compound & space group & theory & remark & result \\
\hline
orthorhombic Co(H2PO2)Cl·H2O & Pbca, No. 61 & r²SCAN+U+rVV10 & - & formation energy -1.16 eV per atom \\
Li14MgF16 & I4/mmm & r²SCAN & - & formation energy -3.22 eV per atom \\
monoclinic Co3B2 & C2/m, No. 12 & r²SCAN & the magnetic order is undecided & net magnetic moment μ 0.53 μB per atom \\
SrMgIn2O5 & P-6m2 & r²SCAN & - & calculated density 5.97 g/cm^3; E_hull (compound itself excluded from the hull) 195 meV per atom; atomization energy per atom 4.71 eV per atom \\